tetragonal CsNa2SbO4 (I-42m); HSE06; calculated smallest direct gap 4.265 eV
HfAs2O6F2 (P-3m1); HSE06+D3; calculated smallest direct gap 5.904 eV